First-principles data

Q: What does r2SCAN give for tetragonal Ba2CaCu2CdO6 (No. 123)?
A: The electron density of states mass is 2.4 m_e, the effective density of conduction states at 300 K is 9.2e+19 per cm³, the distance to the next conduction band of its spin is 0.00 eV, the hole mass is 0.48 m_e, the hole density of states mass is 2.7 m_e and the effective density of valence states at 300 K is 1.1e+20 per cm³.

Task: estimate the r²SCAN+rVV10 result for monoclinic thallium beryllium chromium telluride TlBeCrTe3 (No. 11).
Answer: electron density of states mass 5.1 m_e, effective density of conduction states at 300 K 2.9e+20 per cm³, distance to the next conduction band of its spin 0.00 eV, hole mass 0.65 m_e, hole density of states mass 1.6 m_e and effective density of valence states at 300 K 5e+19 per cm³

Q: What does r2SCAN give for Al8Ta6O27F (P1)?
A: The electron density of states mass is 5.4 m_e, the effective density of conduction states at 300 K is 3.2e+20 per cm³, the distance to the next conduction band of its spin is 4.26 eV, the distance to the conduction bottom of the other spin is 4.35 eV, the hole mass is 7.2 m_e and the hole density of states mass is 8.6 m_e.

Q: What does r²SCAN+rVV10 give for rhombohedral RhSiTe3 (No. 148)?
A: The electron density of states mass is 1.2 m_e, the effective density of conduction states at 300 K is 3.2e+19 per cm³, the distance to the next conduction band is 0.73 eV, the hole mass is 1.4 m_e, the hole density of states mass is 3.4 m_e and the effective density of valence states at 300 K is 1.6e+20 per cm³.

Q: What does r²SCAN+rVV10 give for triclinic C10H10O6 (No. 2)?
A: The electron density of states mass is 4.1 m_e, the effective density of conduction states at 300 K is 2.1e+20 per cm³, the distance to the next conduction band is 0.28 eV, the hole mass is 12 m_e, the hole density of states mass is 11 m_e and the effective density of valence states at 300 K is 9.1e+20 per cm³.

Task: estimate the r2SCAN result for triclinic potassium chromium hydride KCrH4 (No. 2).
Answer: electron density of states mass 8.5 m_e, effective density of conduction states at 300 K 6.3e+20 per cm³, distance to the next conduction band of its spin 0.02 eV, hole mass 12 m_e, hole density of states mass 16 m_e and effective density of valence states at 300 K 1.6e+21 per cm³

Q: What does r2SCAN give for rhombohedral BTO?
A: The electron density of states mass is 4.0 m_e, the effective density of conduction states at 300 K is 2e+20 per cm³, the distance to the next conduction band is 0.00 eV, the hole mass is 2.1 m_e, the hole density of states mass is 5.3 m_e and the effective density of valence states at 300 K is 3e+20 per cm³.

Q: What does r2SCAN give for orthorhombic sodium actinium titanium oxide NaAcTi2O6 (No. 44)?
A: The electron density of states mass is 1.6 m_e, the effective density of conduction states at 300 K is 5.1e+19 per cm³, the distance to the next conduction band is 0.00 eV, the hole mass is 2.3 m_e, the hole density of states mass is 9.3 m_e and the effective density of valence states at 300 K is 7.1e+20 per cm³.

Q: What does r²SCAN+rVV10 give for CsAuI2Br2 (P21/c)?
A: The electron density of states mass is 2.8 m_e, the effective density of conduction states at 300 K is 1.2e+20 per cm³, the distance to the next conduction band is 0.00 eV, the hole mass is 1.3 m_e, the hole density of states mass is 5.6 m_e and the effective density of valence states at 300 K is 3.4e+20 per cm³.

Task: estimate the r2SCAN result for trigonal FrPdIO6 (No. 149).
Answer: electron density of states mass 4.4 m_e, effective density of conduction states at 300 K 2.3e+20 per cm³, distance to the next conduction band 0.46 eV, hole mass 6.9 m_e, hole density of states mass 10 m_e and effective density of valence states at 300 K 8.3e+20 per cm³

Task: estimate the r²SCAN+rVV10 result for CH7NO (Pbca).
Answer: electron density of states mass 1.0 m_e, effective density of conduction states at 300 K 2.7e+19 per cm³, distance to the next conduction band 0.05 eV, hole mass 7.2 m_e, hole density of states mass 8.5 m_e and effective density of valence states at 300 K 6.2e+20 per cm³

Q: What does r2SCAN give for trigonal Fr3Am(PO4)2 (No. 164)?
A: The electron density of states mass is 16 m_e, the effective density of conduction states at 300 K is 1.6e+21 per cm³, the distance to the next conduction band of its spin is 2.40 eV, the hole mass is 28 m_e, the hole density of states mass is 17 m_e and the effective density of valence states at 300 K is 1.8e+21 per cm³.